DFT results

r2SCAN ΔSCF on r2SCAN+rVV10 geometries predicts that a C atom (in C12H34HfN4; bonded to 3 H and N; C-N 1.45 Å) of reacted Hf(NEtMe)4 (turned into C12H34HfN4 (with H2 from the slab, on O)) on (101)-oriented α-cristobalite SiO2 with a single-silanol surface concentration of 4.9 × 10¹⁴ cm⁻² (coverage 0.61 per nm²) (remark: its lab check passed, but had no case like this; other products may be lower) has an EB(C 1s) (adsorbate-free surface E_vac = 0, calibrated to one experimental line) of 292.11 eV.